Calculated properties

La3Sn intermetallic [Pm-3m, No. 221] by r2SCAN meta-GGA (remark: the magnetic order is undecided) → magnetic moment 0.2 μB/atom
GeF3 [Fm-3m, No. 225] by r2SCAN meta-GGA → magnetic moment 0.0 μB/atom
Ti5Te (titanium telluride) [C2/m, No. 12] by r2SCAN meta-GGA → magnetic moment 0.0 μB/atom
RbSbCl6 [C2/c] by r²SCAN+rVV10 → magnetic moment 0.0 μB/atom
Y16HfZr15O56 (yttrium hafnium zirconium oxide) [R-3m, No. 166] by r2SCAN meta-GGA → magnetic moment 0.0 μB/atom
MnAl31 intermetallic [Pm-3m, No. 221] by r2SCAN meta-GGA → magnetic moment 0.1 μB/atom
Ta2Ru intermetallic [I4/mmm, No. 139] by r2SCAN meta-GGA → magnetic moment 0.1 μB/atom
K2NiF4-type Ca2SiO4 by r²SCAN+rVV10 → magnetic moment 0.0 μB/atom